## one added water molecule (whole or as two hydroxyls) in amorphous In-Ga-Zn oxide (In:Ga:Zn = 2:1:3), Fermi level at the conduction band minimum, against water vapour
DFT-HSE06 results
remark: a learned potential made the glass; not checked against measurements, and a related check on crystals missed; without dispersion
standard deviation over sites beside voids of the formation energy (charge 0, as two hydroxyls): 0.32 eV
standard deviation over sites beside voids of the formation energy (charge 0, as a whole molecule): 0.36 eV